Simulation summary

Q: What does DFT (PBEsol) give for Al6Re (Cmcm) (remark: not checked against measurements)?
A: The (ρ₀λ)_a, constant mean free path is 52.5 ×10⁻¹⁶ Ω m², the ρλ along the b axis at constant λ is 25.8 ×10⁻¹⁶ Ω m², the resistivity–mean free path product for transport along c, constant-λ approximation is 21.8 ×10⁻¹⁶ Ω m² and the directionally averaged resistivity–mean free path product, constant-λ approximation is 28.9 ×10⁻¹⁶ Ω m².